aluminium nitride [P6_3mc] (wurtzite-type, shear along [1-100] on (0001) superimposed on a constant 4 GPa hydrostatic pressure, other stresses relaxed, stress and strain excluding the hydrostatic preload) was studied in r2SCAN meta-GGA, where its d(Al–N) of the most stretched bond at shear strain γ = 17.5% equals 1.926 Å, its d(Al–N) of the most stretched bond at shear strain γ = 21% equals 1.936 Å, its d(Al–N) of the most stretched bond at shear strain γ = 24.5% equals 1.945 Å, its d(Al–N) of the most stretched bond at shear strain γ = 28% equals 1.950 Å and its d(Al–N) of the most stretched bond at shear strain γ = 31.5% equals 1.949 Å.